DFT results

Mo3 P5 Ta1 W1 [P3m1] was studied in DFT-LDA, where its volume equals 14.3 Å³ per atom.

Within PET-MAD-S 1.6 (machine-learned potential), SnPb3Ge4 [P3m1] is found to have a formation energy of 0.19 eV per atom.

Within rev-vdW-DF2, Ge2 Ta1 Ti1 [Immm] is found to have a calculated band gap of 0.00 eV.

Gd1 O3 Sc1 [P3m1] was studied in GGA-PBEsol, where its hole mass (harmonic mean over directions) equals 0.983 m_e and its largest spin moment on one atom equals 6.766 μB.

ordered PbSe0.125Te0.875 [C2/m] (+1.6% axial strain in the [010] direction) was studied in GGA-PBE, where its longest distance from Pb to its first shell of neighbours equals 3.313 Å and its mean transverse strain equals -0.486 %.

Within GGA-PBEsol, LaRu4P12 [Im-3] (-1% uniaxial strain along [001]) is found to have a density of states within about 0.4 eV of the Fermi level of 0.201 states/eV per atom, an energy relative to the unstrained cell of 1.212 meV/atom and a uniaxial stress, positive in tension of -2.593 GPa.

O8 V1 W1 Zr2 [Cmmm] was studied in r²SCAN, where its formation energy equals -2.99 eV per atom.

Within DFT-LDA, Ag1 Cu2 [P-3m1] is found to have a density of states within about 0.2 eV of the Fermi level of 0.292 states/eV per atom and a mean Fermi velocity of 11.19 10⁵ m/s.

Within optB88-vdW, ordered Sr0.5Ba0.5HfO3 [P4/mmm] is found to have a calculated smallest direct gap of 3.888 eV.

InAlSb2 [P-4m2] (+1% uniaxial strain along [100]) was studied in PET-MAD-S 1.6 (machine-learned potential), where its energy relative to the unstrained cell equals 0.589 meV/atom and its uniaxial stress, positive in tension equals 0.603 GPa.

Within GGA-PBE, VMnAlC [P-6m2] is found to have a density of states within about 0.4 eV of the Fermi level of 0.730 states/eV per atom, a spin polarisation near the Fermi level of 4.50 % and a largest spin moment on one atom of 1.348 μB.

F2 Na1 Tl1 [R-3m] was studied in SevenNet-0+D3(BJ) (machine-learned potential), where its volume equals 16.4 Å³ per atom.